wurtzite gallium nitride (P6_3mc, No. 186), Ga vacancy complexed with the N vacancy, charge +2, spin 1, about Cs symmetry, nucleus: Ga with 4 N at 1.92 to 1.95 Å, 1.92 Å from the atom with the most spin, mean of 2 alike by HSE06 hybrid DFT (remark: the isotropic part lacks core polarization) → principal value of A(⁶⁹Ga) closest to zero -52.2 MHz, ⁶⁹Ga principal hyperfine coupling constant (second largest in magnitude) -53.1 MHz, ⁶⁹Ga principal hyperfine coupling constant (largest in magnitude) -54.2 MHz